r2SCAN meta-GGA predicts that RbPb2O4 (P2/m) has a mass per unit volume of 6.71 g/cc, an E_coh per atom of 3.66 eV per atom and a total density of states (TDOS) at E_F of 0.24 per eV per atom. r2SCAN meta-GGA predicts that Th2OsSi3 (Fmmm, no. 69) has a mass per unit volume of 9.86 g/cc, an energy relative to competing phases of -28 meV/atom, an E_coh per atom of 6.47 eV per atom and a total density of states (TDOS) at E_F of 0.52 per eV per atom.